Compound & Space group & System & Functional & Remark & Result \\
\hline
the reaction Al(CH3)2Cl* → Al(CH3)2* + Cl* on Al-terminated θ-CuAl2(001) precovered with 10.9 N per nm² & - & 1.46 nm² cell & harmonic transition-state theory on RPBE//rev-vdW-DF2 & the surface itself rearranges; may include a further rebuilding of the surface; any barrier to entering the layer is left out & base-10 logarithm of the reaction probability per incident gas molecule at 300 °C, if not blocked by the layer -1.6 \\
cubic RhAl & #221 & Ru on Rh's site at the antiphase boundary on (110), fault vector 1/2[1$\bar{1}$1], slid laterally off the ideal configuration & PBEsol on r2SCAN geometries & not checked against measurements & E$_{seg}$ at the site nearest the fault plane, negative for binding 0.620 eV; segregation energy at the lowest-energy site near the fault (negative = bound) 0.144 eV \\
gas-phase dissociation Si(NHMe)⁻ → Si⁻ + NHMe & - & - & ωB97M-V//ωB97X-D3(BJ) & not checked against measurements; a ground state's spin is unsure; the ion is at best metastable & E$_{diss}$ at 0 K 2.87 eV \\
vacant O site near the interface of (001)-oriented monoclinic HfO$_2$ on amorphous SiO$_2$ & - & a-SiO$_2$ side, 2.0 Å from interface 1, site with 2 Si nearest neighbors & DFT-HSE06 & one site in one model; a nearby site is lower; a lower state of another sort isn't counted; this method missed its lab check & Hubbard U of the defect level, U_eff, with q = +1 as the middle charge state -0.24 eV \\
OH-terminated amorphous SiO$_2$ (4.1 OH nm⁻²) & - & reaction O-H* + MoCl5 → O-MoCl4* + HCl at a full inhibitor layer of benzotriazole (bound by benzotriazole + OH* → C6H4N3* + H2O; 2.1 per nm²), less one molecule per cell,, supercell area of 1.45 nm² & optB88-vdW//r2SCAN+rVV10 & not checked against measurements; one patch of a glass that a learned potential made; the reference layer relaxed to a lower form; the slab has a lower form & TS energy relative to separated reactants -0.30 eV; E$_a$ from the adsorbed state 0.79 eV; transition-state destabilization by the inhibitor (positive if raised), inhibited minus uninhibited surface at their respective best sites 0.33 eV; reaction energy from the separated reactants to the adsorbed products -0.39 eV; ΔE, separated reactants → separated products -0.09 eV \\
CoSi(100) slab with one S atom substituted at the Co site 3.0 Å below its Co/Si-terminated surface & - & S does not stay on-site when relaxed & rev-vdW-DF2 & this method missed its lab check on pure metals; the clean slab may be magnetic & substitutional defect formation energy E$_f$ (μ_S from gas-phase H$_2$S minus H$_2$, μ_Co from the ferromagnetic elemental solid) 3.26 eV \\
wurtzite Al$_{0.67}$Sc$_{0.33}$N in which Mg replaces 18.8% of the cations and 6.25% of the N sites are left vacant for charge compensation & - & 0 GPa, Al$_{23}$Sc$_{16}$Mg$_9$N$_{45}$ quasirandom supercell, single configuration, one polar domain & r2SCAN+rVV10 & not checked against measurements & e33 2.91 C/m2; e31 -0.48 C/m2; e15 -0.17 C/m2; e31,f piezoelectric coefficient of a substrate-clamped film -3.14 C/m2 \\
atomic chlorine adsorbed on ruthenium (0001) with silicon preadsorbed at 15.7 atoms/nm² & - & A = 1.02 nm² & optB88-vdW//rev-vdW-DF2 & the same calculation in rev-vdW-DF2 missed its lab check on clean surfaces; the layer is metastable & ΔE$_{ads}$ (negative for stable adsorption) -3.04 eV; change in adsorption energy relative to the clean surface (positive = weaker binding) 0.90 eV \\
clean tungsten (110) surface & - & ordered monolayer of the phosphonic acid C6H7O3P (R-PO(OH)2 → RPO3* + H2, R = phenyl) & rev-vdW-DF2 & not checked against measurements; a small difference, which magnifies errors & differential reaction energy per molecule from 3.54 to 4.04 molecules/nm² (negative = favorable) -4.7 eV; differential reaction energy per molecule from 4.04 to 4.72 molecules/nm² (negative = favorable) -3.7 eV \\
AlN & #186 & ordered alloy with C on 1 of 8 N sites, wurtzite structure, neutral Al8N7C cell of symmetry Cm, in tension along [0001], other stresses relaxed & DFT-r2SCAN & the cell distorts with no load, and only one orientation of that was followed & true tensile stress at 1% strain 2.52 GPa; true tensile stress at 2.5% strain 6.42 GPa; true tensile stress at 3.1% strain 7.93 GPa \\
amorphous In-Ga-Zn-O (In:Ga:Zn = 3:1:1) & - & O atom (bonded to 4 In; 3.75 Å from the defect) at interstitial H (charge +1; as a hydroxyl; nearest metals In at 2.5 Å, Ga at 2.6 Å, In at 2.7 Å, In at 2.7 Å and In at 2.8 Å) & DFT-r2SCAN & not checked against measurements; a learned potential made the glass; without the cell's charged background, about 0.2 eV higher per unit of positive charge; with the core hole its sign may differ & O 1s binding energy shift without final-state effects, relative to the O average in the defect-free film 0.13 eV; O 1s binding energy shift without final-state effects, relative to the same atom in the absence of the defect 0.10 eV \\
amorphous InGaZnO4 (cooled at 270 K/ps) & - & Zn atom (bonded to 4 O at 1.99 to 2.11 Å), defect-free, quenched sample 8 & r2SCAN with semicore states & such values missed their lab check; a learned potential made the glass & ⁶⁷Zn C_Q 35.3 MHz \\
gaseous SiMe3(OiPr)⁺ & - & doublet, cation of: isopropoxytrimethylsilane & ωB97X-D3(BJ) & - & widest C–Si–O angle 118 degrees \\
Ti adatom on free-standing 1H-MoSe$_2$ monolayer with a MoSe_3 vacancy cut from the upper face, one Mo removed with three of its Se neighbours & - & at the transition state for crossing the sheet & r2SCAN+rVV10 & - & energy cost of deforming the sheet 1.51 eV \\
orthorhombic NiSi & #62 & Ni$_\text{i}$ defect & RPBE + dilute-defect thermodynamics & not checked against measurements & E$_f$,eff (low T, stoichiometric composition) 1.26 eV \\
reaction Co(Cp)* + H* → Co* + CpH* on Al/Co-terminated CoAl(110) & - & - & r2SCAN+rVV10//rev-vdW-DF2 & this method puts whole depositions too far uphill; the energy of spin polarization is rev-vdW-DF2's; the program warned about an electronic state; the slab's lower magnetic state isn't used & ΔE$_{rxn}$ (species adsorbed separately) 0.94 eV \\